Computed values

We ran r2SCAN-L on AlB3N3P (space group P-6m2) and found that its onset of strong absorption (10 per μm) is 2.327 eV, its reflectance at 589 nm is 25.98 %, its refractive index at 589 nm is 3.067, its extinction coefficient at 589 nm is 0.186, its refractive index at 193 nm is 2.109 and its extinction coefficient at 193 nm is 1.561. We ran HSE on BaBi2HfO6 (space group No. 146) and found that its onset of strong absorption (10 per μm) is 4.255 eV, its reflectance at 589 nm is 14.22 %, its refractive index at 589 nm is 2.211, its extinction coefficient at 589 nm is 0.000, its refractive index at 193 nm is 2.631 and its extinction coefficient at 193 nm is 1.132. When Sc6TeO12 (space group R-3) is calculated with evGW@r2SCAN, the onset of strong absorption (10 per μm) is 7.590 eV, the reflectance at 589 nm is 9.873 %, the refractive index at 589 nm is 1.916, the extinction coefficient at 589 nm is 0.000, the refractive index at 193 nm is 2.265 and the extinction coefficient at 193 nm is 0.000. We ran r²SCAN on Ba4Al2Ge2AsP (space group No. 6) and found that its onset of strong absorption (10 per μm) is 0.911 eV and its extinction coefficient at 193 nm is 1.752.